| compound | case | theory | remark | relative energy of the transition state (zero: separated neutral site and H2S gas molecule) [eV] |
|---|---|---|---|---|
| ordinary carbon-carbon bond near the boundary between SiO2 and the polar faces of the 4H polytype of SiC (model 4) | 1.1 Å into the 4H-SiC from interface 1, the Si face, (0001), of 4H-SiC against SiO2, total charge 0, reaction: C-C + H2S → C-SH + H-C | r2SCAN meta-GGA | one path at one site in one model; an end point may not be fully relaxed; more than one step, with one saddle converged; not checked against measurements | 4.43 |